When YPdAu4 intermetallic (No. 63) is calculated with PBEsol (remark: without LO-TO splitting), the highest zone-center phonon is 177 cm-1.
When Ru2CuAl intermetallic (No. 123) is calculated with PBEsol (remark: without LO-TO splitting), the highest zone-center phonon is 353 cm-1.